First-principles data

SrZnPoO5 [C2/c] was studied in r2SCAN, where its mh* (∥ b) equals 1.7 m₀, its valence-band hole effective mass at an angle of 10° to the reciprocal axis a* equals 3.1 m₀ and its hole effective mass mh* at 10° from [001] equals 5.2 m₀.
C6H6N4O3Pb [P-1] was studied in r²SCAN+rVV10, where its hole effective mass mh* at 3° from [001] equals 3.2 m₀, its effective mass of holes in a direction inclined at 17° to [110] equals 4.6 m₀ and its effective mass of holes in a direction inclined at 14° to [1−10] equals 9.5 m₀.
Within r2SCAN, CaGa4O8Sr [Imm2, No. 44] is found to have a hole effective mass along [100] of 2.2 m₀, a hole eff. mass (c direction) of 8.3 m₀ and a mh* (∥ b) of 18 m₀.
Within r2SCAN, BeH4KNa [P63, No. 173] is found to have a hole effective mass mh* in the (001) plane of 2.6 m₀ and a hole eff. mass (c direction) of 4.2 m₀.
Within r²SCAN+rVV10, Ba2GeSe4 [P21/m] is found to have a mh* (∥ b) of 0.21 m₀, a valence-band hole effective mass at an angle of 4° to the reciprocal axis a* of 3.3 m₀ and a hole effective mass mh* at 4° from [001] of 5.5 m₀.
Within r2SCAN, Ag3O8P2 [P1, No. 1] is found to have an effective mass of holes in a direction inclined at 14° to [111] of 1.6 m₀, an effective mass of holes in a direction inclined at 9° to [11−1] of 3.6 m₀ and an effective mass of holes in a direction inclined at 7° to [1−10] of 7.2 m₀.
Al2Cs2O9P2 [P-1, No. 2] was studied in r2SCAN, where its effective mass of holes in a direction inclined at 5° to [1−10] equals 6.7 m₀, its valence-band hole effective mass at an angle of 26° to the reciprocal axis a* equals 14 m₀ and its effective hole mass along a direction tilted 7° from the normal to the a–b plane equals 48 m₀.
Cs2PrSe4Sm [P2/m, No. 10] was studied in r²SCAN+rVV10, where its hole effective mass along [100] equals 0.55 m₀, its mh* (∥ b) equals 0.56 m₀ and its hole effective mass perpendicular to the ab plane equals 3.4 m₀.
Mg2GaVO6 [R3] was studied in r2SCAN, where its hole effective mass mh* in the (001) plane equals 1.8 m₀ and its hole eff. mass (c direction) equals 47 m₀.
Mg2CdAs2 [P3m1] was studied in r2SCAN, where its hole effective mass mh* in the (001) plane equals 1.3 m₀ and its hole eff. mass (c direction) equals 0.18 m₀.
AuNiO4Rb2 [Cm, No. 8] was studied in r²SCAN+U, where its effective hole mass along a direction tilted 2° from the normal to the a–b plane equals 1.3 m₀, its hole eff. mass (2° from a) equals 8.8 m₀ and its mh* (∥ b) equals 44 m₀.
Within r2SCAN, KCmO2 [R-3m, No. 166] is found to have a hole effective mass mh* in the (001) plane of 8.1 m₀ and a hole eff. mass (c direction) of 12 m₀.
Within r2SCAN, Ba2SrHf2O7 [I4/mmm] is found to have a hole effective mass mh* in the (001) plane of 4.5 m₀ and a hole eff. mass (c direction) of 2.6 m₀.
Within r2SCAN, AsLiO6Te [P-31c, No. 163] is found to have a hole effective mass mh* in the (001) plane of 10 m₀ and a hole eff. mass (c direction) of 2.3 m₀.
Ba2CmSbO6 [R-3, No. 148] was studied in r2SCAN, where its hole effective mass mh* in the (001) plane equals 1.8 m₀ and its hole eff. mass (c direction) equals 1.4 m₀.
Within r2SCAN, B2Er2Na2O10Te [P21/c, No. 14] is found to have a hole eff. mass (3° from a) of 6.2 m₀, a mh* (∥ b) of 32 m₀ and an effective hole mass along a direction tilted 3° from the normal to the a–b plane of 43 m₀.